DFT results

At the rev-vdW-DF2 level, Mo(NH₂)(CO)₂* dissociation to Mo(NH)(CO)₂* and H* on the Mo/N termination of β-Mo₂N(001) shows a length of the breaking N-H bond in the transition state of 1.33 Å, an imaginary frequency of the transition state (magnitude, rigid slab) of 1113 cm-1, a net adsorbate charge at the transition state from Bader analysis of -1.81 e and a ΔE_ZPE‡ for the forward reaction of -0.18 eV.